First-principles data

pearl ash (space group P2_1/c) was studied in r2SCAN shifted to the HSE06 gap, where its photon energy hν at the 1 per micron onset of direct absorption equals 7.24 eV, its theoretical absorption onset relative to the band gap equals 1.48 eV, its photon energy hν at the 10 per micron onset of direct absorption equals 8.34 eV, its α at 589 nm (direct transitions only) equals 0.00 per μm and its η_max of an ideal 0.5 μm thick solar cell (direct transitions only) equals 0.0 %.
Within r2SCAN+U shifted to the HSE06 gap, NaMnScF6 (space group P42nm) is found to have a photon energy hν at the 1 per micron onset of direct absorption of 6.03 eV, a theoretical absorption onset relative to the band gap of 0.15 eV, a photon energy hν at the 10 per micron onset of direct absorption of 7.43 eV, an α at 589 nm (direct transitions only) of 0.00 per μm and a η_max of an ideal 0.5 μm thick solar cell (direct transitions only) of 0.0 %.
Within r2SCAN shifted to the HSE06 gap, F5ORb2TlZr (space group I4mm) is found to have a photon energy hν at the 1 per micron onset of direct absorption of 5.32 eV, a theoretical absorption onset relative to the band gap of 0.08 eV, a photon energy hν at the 10 per micron onset of direct absorption of 5.66 eV, an α at 589 nm (direct transitions only) of 0.00 per μm and a η_max of an ideal 0.5 μm thick solar cell (direct transitions only) of 0.0 %.
Within r2SCAN+rVV10 shifted to the HSE06 gap, C12H18N2Zn (space group P-1) is found to have a photon energy hν at the 1 per micron onset of direct absorption of 3.41 eV, a theoretical absorption onset relative to the band gap of 0.02 eV, a photon energy hν at the 10 per micron onset of direct absorption of 3.64 eV, an α at 589 nm (direct transitions only) of 0.00 per μm and a η_max of an ideal 0.5 μm thick solar cell (direct transitions only) of 1.6 %.
Within r2SCAN+rVV10 shifted to the HSE06 gap, Br6Nd4S3 (space group C2/c) (remark: 4f levels left out) is found to have a photon energy hν at the 1 per micron onset of direct absorption of 3.75 eV, a theoretical absorption onset relative to the band gap of 0.01 eV, a photon energy hν at the 10 per micron onset of direct absorption of 4.10 eV, an α at 589 nm (direct transitions only) of 0.00 per μm and a η_max of an ideal 0.5 μm thick solar cell (direct transitions only) of 0.4 %.
Within r2SCAN+rVV10 shifted to the HSE06 gap, C16H32Co3N6O16S2 (space group P-1) is found to have a photon energy hν at the 1 per micron onset of direct absorption of 3.95 eV, a theoretical absorption onset relative to the band gap of 0.02 eV, a photon energy hν at the 10 per micron onset of direct absorption of 4.39 eV, an α at 589 nm (direct transitions only) of 0.00 per μm and a η_max of an ideal 0.5 μm thick solar cell (direct transitions only) of 0.0 %.
Cl8Co2CsPu (space group R32) was studied in r2SCAN+U+rVV10 shifted to the HSE06 gap, where its photon energy hν at the 1 per micron onset of direct absorption equals 3.59 eV, its theoretical absorption onset relative to the band gap equals 0.25 eV, its photon energy hν at the 10 per micron onset of direct absorption equals 5.90 eV, its α at 589 nm (direct transitions only) equals 0.00 per μm and its η_max of an ideal 0.5 μm thick solar cell (direct transitions only) equals 0.2 %.
Tutton salt Rb2Mn(SeO4)2·6H2O was studied in r2SCAN+U shifted to the HSE06 gap, where its photon energy hν at the 1 per micron onset of direct absorption equals 6.70 eV, its theoretical absorption onset relative to the band gap equals 2.49 eV, its photon energy hν at the 10 per micron onset of direct absorption equals 7.25 eV, its α at 589 nm (direct transitions only) equals 0.00 per μm and its η_max of an ideal 0.5 μm thick solar cell (direct transitions only) equals 0.0 %.
Within r2SCAN+U+rVV10 shifted to the HSE06 gap, Cl8CsFe2Y (space group P-1) is found to have a photon energy hν at the 1 per micron onset of direct absorption of 3.97 eV, a theoretical absorption onset relative to the band gap of 0.29 eV, a photon energy hν at the 10 per micron onset of direct absorption of 5.03 eV, an α at 589 nm (direct transitions only) of 0.00 per μm and a η_max of an ideal 0.5 μm thick solar cell (direct transitions only) of 0.1 %.
Within r2SCAN+rVV10 shifted to the HSE06 gap, Br8KNaPu2 (space group P2/m) is found to have a photon energy hν at the 1 per micron onset of direct absorption of 3.93 eV, a theoretical absorption onset relative to the band gap of 0.49 eV, a photon energy hν at the 10 per micron onset of direct absorption of 5.92 eV, an α at 589 nm (direct transitions only) of 0.00 per μm and a η_max of an ideal 0.5 μm thick solar cell (direct transitions only) of 0.2 %.
Within r2SCAN+rVV10 shifted to the HSE06 gap, Br4KOTa (space group C2) is found to have a photon energy hν at the 1 per micron onset of direct absorption of 3.35 eV, a theoretical absorption onset relative to the band gap of 0.11 eV, a photon energy hν at the 10 per micron onset of direct absorption of 3.53 eV, an α at 589 nm (direct transitions only) of 0.00 per μm and a η_max of an ideal 0.5 μm thick solar cell (direct transitions only) of 2.0 %.
Within r2SCAN+rVV10 shifted to the HSE06 gap, Br5Ca2K (space group Immm) is found to have a photon energy hν at the 1 per micron onset of direct absorption of 5.19 eV, a theoretical absorption onset relative to the band gap of 0.26 eV, a photon energy hν at the 10 per micron onset of direct absorption of 5.65 eV, an α at 589 nm (direct transitions only) of 0.00 per μm and a η_max of an ideal 0.5 μm thick solar cell (direct transitions only) of 0.0 %.
Na5V3F14 (space group Cccm) was studied in r2SCAN+U shifted to the HSE06 gap, where its photon energy hν at the 1 per micron onset of direct absorption equals 3.86 eV, its theoretical absorption onset relative to the band gap equals 0.26 eV, its photon energy hν at the 10 per micron onset of direct absorption equals 3.90 eV, its α at 589 nm (direct transitions only) equals 0.00 per μm and its η_max of an ideal 0.5 μm thick solar cell (direct transitions only) equals 0.1 %.
orthorhombic scandium(III) molybdate was studied in r2SCAN shifted to the HSE06 gap, where its photon energy hν at the 1 per micron onset of direct absorption equals 5.27 eV, its theoretical absorption onset relative to the band gap equals 0.12 eV, its photon energy hν at the 10 per micron onset of direct absorption equals 5.48 eV, its α at 589 nm (direct transitions only) equals 0.00 per μm and its η_max of an ideal 0.5 μm thick solar cell (direct transitions only) equals 0.0 %.
Within r2SCAN shifted to the HSE06 gap, FrGaH4 (space group P4_2/nmc) is found to have a photon energy hν at the 1 per micron onset of direct absorption of 5.92 eV, a theoretical absorption onset relative to the band gap of 0.17 eV, a photon energy hν at the 10 per micron onset of direct absorption of 6.11 eV, an α at 589 nm (direct transitions only) of 0.00 per μm and a η_max of an ideal 0.5 μm thick solar cell (direct transitions only) of 0.0 %.
Within r2SCAN+U shifted to the HSE06 gap, Mn2O5Sc (space group Pbam) is found to have a photon energy hν at the 1 per micron onset of direct absorption of 3.59 eV, a theoretical absorption onset relative to the band gap of 0.55 eV, a photon energy hν at the 10 per micron onset of direct absorption of 4.30 eV, an α at 589 nm (direct transitions only) of 0.00 per μm and a η_max of an ideal 0.5 μm thick solar cell (direct transitions only) of 1.1 %.